Computed values

compound	space group	case	theory	remark	result
Ir3RhSi4	Pm	neutral Ir interstitial, 32-atom cell, from the pure elements	DFT (r2SCAN)	doubtful: a label or description may not fit the structure that was computed	defect formation enthalpy ΔH_f 3.05 eV
AuTi₄C₂Sb	P6̄m2	-	PET-OMat-S (machine-learned potential)	-	bulk modulus B 140 GPa
CuIr₄La₂As₃	P4̄m2	neutral As self-interstitial, 30-atom cell	DFT (r2SCAN)	-	maximum host-atom displacement 2.261 angstrom
VHfTaC3	I4mm	-	r²SCAN+D3(BJ)	-	electronic density of states near the Fermi level (within about 0.2 eV) 0.466 states/eV per atom